With transition-state theory on optB88-vdW//r2SCAN+rVV10, we obtain for Mo(C6H6)2 adsorbed on a full inhibitor layer of butanethiol (bound by BuSH → C4H9S* + ½ H2; 6.1 per nm²), less one molecule per cell, on clean W(110) (1.48 nm² surface unit cell, gas-phase pressure of 10 Pa) (remark: not checked against measurements; a structure isn't fully relaxed; the reference layer relaxed to a lower form; with estimated vibrations) a lg θ_eq for molecular adsorption at 250 °C, with no reactions considered of -7.0. With transition-state theory on r2SCAN+rVV10, we obtain for GaCl3 adsorbed on a full inhibitor layer of butanethiol (bound by BuSH → C4H9S* + ½ H2; 5.6 per nm²), less one molecule per cell, on clean TiN(100) (1.78 nm² surface unit cell, gas-phase pressure of 10 Pa) (remark: not checked against measurements; the reference layer relaxed to a lower form; with estimated vibrations) a lg θ_eq for molecular adsorption at 250 °C, with no reactions considered of -8.1. With transition-state theory on r2SCAN+rVV10, we obtain for tetrakis(dimethylamido)molybdenum adsorbed on a full inhibitor layer of bis(dimethylamino)dimethylsilane (bound by SiMe2(NMe2)2 + H* → SiC4H12N* + C2H7N; 2.1 per nm²) on amorphous SiO2 with 4.1 OH per 100 Å² of surface (1.45 nm² surface unit cell, gas-phase pressure of 10 Pa) (remark: not checked against measurements; one patch of a glass that a learned potential made; the slab has a lower form; with estimated vibrations) a lg θ_eq for molecular adsorption at 250 °C, with no reactions considered of -9.3. Calculations on (cyclopentadienyl)trimethoxohafnium adsorbed on a full inhibitor layer of (dimethylamino)trimethylsilane (bound by SiMe3(NMe2) + H* → SiC3H9* + C2H7N; 2.5 per nm²), less one molecule per cell, on amorphous HfO2 with 6.7 OH per nm² (1.19 nm² cell, gas at 10 Pa) with transition-state theory on rev-vdW-DF2//r2SCAN+rVV10 (remark: not checked against measurements; one patch of a glass that a learned potential made; with estimated vibrations) yield a lg θ_eq for molecular adsorption at 250 °C, with no reactions considered of -8.0.